{"compound": "SnGe", "space_group": "Imm2", "system": "ε_biax = -1.2% in the (100) plane", "method": "GGA-PBEsol", "longest Ge–neighbour distance in the first coordination sphere [Å]": 2.642, "perpendicular strain ε_⊥ along the (100) normal [%]": 0.985}
{"compound": "SnGeSi2O8", "space_group": "Imm2", "system": "uniaxial strain ∥ [010]: +1.5%", "method": "r2SCAN meta-GGA", "longest Ge–neighbour distance in the first coordination sphere [Å]": 1.926, "average Poisson strain [%]": -0.129}